1. Na4InI5 (space group Immm), on the lattice of Na4AgI5: B3PW91 calculated band gap 3.16 eV
2. orthorhombic Y2PdCuAl4 (space group Amm2): DFT-r2SCAN volume 18.5 Å³/atom
3. VPt (space group P4/mmm), +3% biaxial strain in the (100) plane: PET-OMat-S (machine-learned potential) (remark: without LO-TO splitting) highest zone-center phonon 185 cm-1
4. trigonal MgCd3Te4 (space group P3m1), uniaxial strain ε = -1% along [1-100]: RS-DDH calculated band gap 1.89 eV
5. Ir7Cu (space group Fm-3m): DFT-HSE06 (remark: doubtful: it includes the strain energy of another functional's geometry) formation energy 0.08 eV/atom
6. tetragonal Zr2Si2TeSe (space group P4mm): DFT-PBEsol elastic constant C33 81.97 GPa, elastic constant C44 67.88 GPa, Poisson's ratio (Hill average) 0.198, longitudinal speed of sound in a polycrystal 5.253 km/s, transverse speed of sound in a polycrystal 3.224 km/s, elastic Debye temperature 393.1 K
7. SnHg3S4 (space group P-43m): DFT (LDA) electron effective mass 0.29 m_e
8. AgLiTe (space group Pnma), on the lattice of NaLiTe: DFT-PBEsol (remark: doubtful) mean electronic relative permittivity 8.742, long-wavelength refractive index (mean over directions) 2.957
9. monoclinic ZrTiN2O (space group C2/m): DFT (LDA) (remark: doubtful: it includes the strain energy of another functional's geometry) formation energy -2.43 eV/atom
10. V2TaSn (space group Cmcm): DFT-PBEsol formation energy -0.11 eV/atom
11. KInO2 (space group P63/mmc): DFT-PBEsol volume 14.4 Å³/atom
12. tetragonal Ba3Ca2Bi2O2 (space group P-4m2): DFT-HSE06 calculated smallest direct gap 0.899 eV, hole mass (harmonic mean over directions) 0.202 m_e
13. orthorhombic CdTiRuIr (space group Imm2): MACE-MPA-0 (machine-learned potential) highest zone-centre vibration of the computed cell 217.0 cm⁻¹
14. CuTlSe2 (space group P-4m2): DFT-r2SCAN (remark: without LO-TO splitting) highest zone-center phonon 176 cm-1
15. tetragonal Y4NS3 (space group I4/mmm): BEEF-vdW volume 19.9 Å³/atom
16. rhombohedral SnTiPtSe6 (space group R3): rSCAN (remark: doubtful: it includes the strain energy of another functional's geometry) energy of mixing from SnPt2Se6 and SnTi2Se6 in the R-3 structure 40.21 meV/atom